Simulation summary

BaZn2O3 (Immm), In substituting for Zn, 10% In
functional: r²SCAN+D3(BJ)
calculated largest energy gap near the Fermi level: 1.811 eV
calculated energy gap between occupied and unoccupied states: 0.000 eV

Hf13Re2Te10 (I4), dopants on mutually distant sites
functional: r²SCAN+rVV10
mean density of states in a window of roughly ±0.4 eV centred on EF: 0.403 states/eV per atom

AgCl6Te (Fm-3m)
functional: DFT (PBEsol)
average volume per atom: 31.6 Å^3/atom

Fe3Mn4Ni5 (Cm), Al incorporated on the Ni sublattice (AlNi) (site 5 of 5), 1/15 substitution
functional: r²SCAN+rVV10
remark: not the ground state; doubtful: it includes the strain energy of another functional's geometry
substitution energy: -0.32 eV

(010)-oriented AgPt surface (Pmmn), d_slab = 4.7 Å
functional: HSEsol+SOC
calculated energy gap: 0.00 eV

Ir2Pt (Cmcm), Zn incorporated on the Pt sublattice (ZnPt), 1/12 substitution
functional: r²SCAN+rVV10
remark: doubtful: it includes the strain energy of another functional's geometry
substitution energy: -0.61 eV

Zr2Ti2C3 (C2/m), (001) surface, 5.3 Å film
functional: DFT (PBEsol)
mean density of states in a window of roughly ±0.2 eV centred on EF: 0.975 states/eV per atom

Fe2Ni3PtV2 (I4mm)
functional: r2SCAN meta-GGA
mean density of states in a window of roughly ±0.4 eV centred on EF: 0.763 states/eV per atom
spin polarization near the Fermi level: -10.81 %
largest on-site spin moment: 3.014 Bohr magnetons